Calculated properties

Q: What does DFT (PBEsol) give for HgZn4Te5 [I-4]?
A: The formation energy is -0.35 eV/atom.

Task: estimate the PET-OMat-S (machine-learned potential) result for CdSnSTe [Cm].
Answer: formation energy -0.35 eV/atom

Task: estimate the r2SCAN meta-GGA result for ordered In0.4Ga0.6P0.8Sb0.2 [R3m].
Answer: formation energy -0.35 eV/atom

Q: What does r2SCAN meta-GGA give for LaPdAs [Cmcm]?
A: The formation energy is -1.41 eV/atom.

Task: estimate the HSE06 hybrid DFT result for AgAl3 [P21/m] (remark: doubtful: it includes the strain energy of another functional's geometry).
Answer: formation energy 0.00 eV/atom

Q: What does N12 give for Sc2ZrZnN [P4/mmm]?
A: The formation energy is -0.87 eV/atom.

Task: estimate the r2SCAN+D3(BJ) result for Al2TeSBr2 [P-1].
Answer: formation energy -1.16 eV/atom

Task: estimate the mBEEF result for NaLi2As [Fm-3m].
Answer: formation energy -0.71 eV/atom

Task: estimate the MACE-MPA-0 (machine-learned potential) result for Na5LiO6 [R32].
Answer: formation energy -1.17 eV/atom

Task: estimate the PET-MAD-S 1.6 (machine-learned potential) result for Li2AuBr [Fm-3m].
Answer: formation energy -0.77 eV/atom

Q: What does r2SCAN meta-GGA give for Hf2RhPt3 [P4mm]?
A: The formation energy is -0.96 eV/atom.

Q: What does rVV10 give for PbFe2I6 [C2/m]?
A: The formation energy is -0.57 eV/atom.
When PbFe2I6 (phase not stated) is measured, the formation enthalpy is -425.1 kJ/mol.

Q: What does TPSS give for Ta5Hg [P4/mmm]?
A: The formation energy is 0.21 eV/atom.

Q: What does optB86b-vdW give for Zr5In [P-62m]?
A: The formation energy is -0.12 eV/atom.

Q: What does N12 give for BaPb2F6 [Immm] (remark: doubtful: it includes the strain energy of another functional's geometry)?
A: The formation energy is -2.96 eV/atom.

Q: What does MACE-MPA-0 (machine-learned potential) give for IrIn2 [C2/m]?
A: The formation energy is -0.12 eV/atom.

Task: estimate the r2SCAN meta-GGA result for ZrIr7 [Fm-3m].
Answer: formation energy -0.38 eV/atom

Task: estimate the r2SCAN meta-GGA result for Y2Ag4GaSi3 [Amm2].
Answer: formation energy -0.43 eV/atom

Task: estimate the mBEEF result for TiTaPtAl5 [Pmm2] (remark: doubtful: it includes the strain energy of another functional's geometry).
Answer: formation energy -0.54 eV/atom

Task: estimate the TPSS result for Ta4V3 [P6/mmm] (remark: doubtful: it includes the strain energy of another functional's geometry).
Answer: formation energy -0.03 eV/atom

Q: What does r2SCAN meta-GGA give for K3RbGe2As4 [Cm]?
A: The formation energy is -0.52 eV/atom.

Q: What does AM05 give for Ti5Co [Cmmm] (remark: doubtful: it includes the strain energy of another functional's geometry)?
A: The formation energy is -0.11 eV/atom.

Q: What does HSE06 hybrid DFT give for VTa3Nb2C6 [P3m1] (remark: doubtful: it includes the strain energy of another functional's geometry)?
A: The formation energy is -0.67 eV/atom.

Task: estimate the BLYP result for YPd2Ga [Fm-3m].
Answer: formation energy -0.80 eV/atom

Task: estimate the r2SCAN meta-GGA result for Mg3Cu4S5Se2 [R3m].
Answer: formation energy -0.72 eV/atom

Task: estimate the DFT (PBEsol) result for BaCo2Si2 [I4/mmm].
Answer: formation energy -0.52 eV/atom

Q: What does LAK give for Pt7Ni [Fm-3m] (remark: doubtful: it includes the strain energy of another functional's geometry)?
A: The formation energy is -0.06 eV/atom.

Q: What does vdW-DF3-opt2 give for NaLiZnGeSe4 [Pc]?
A: The formation energy is -0.71 eV/atom.

Q: What does r2SCAN+SOC give for TiVN [P3m1]?
A: The formation energy is -1.26 eV/atom.

Q: What does DFT (PBEsol) give for HfNbCS [P-6m2]?
A: The formation energy is -1.20 eV/atom.

Q: What does DFT (PBEsol) give for Li2CuGaF6 [C2/m]?
A: The formation energy is -2.39 eV/atom.

Task: estimate the HSE06 hybrid DFT result for ZrTaGa [P4/nmm] (remark: doubtful: it includes the strain energy of another functional's geometry).
Answer: formation energy -0.47 eV/atom